Calculated properties

crystal, system, method, remark, ⁶¹Ni quadrupole coupling constant [MHz]
cubic Y2O3, "Ni-for-Y substitution, charge 0, spin 1/2, on the Y site with 6 O at a mean 2.28 Å, about Ci symmetry, nucleus: Ni with 4 O at 2.00 Å, part of the defect and with the most spin", PBEsol on HSE06 geometries, not checked against measurements, -25.4